Crystal & Space group & Functional & Remark & Mixing energy relative to AlB3Sb4 and AlB3As4 in the P-43m structure [meV/atom] \\
\hline
AlB3Sb3As & R3m, #160 & PBE & doubtful: it includes the strain energy of another functional's geometry & 31.43 \\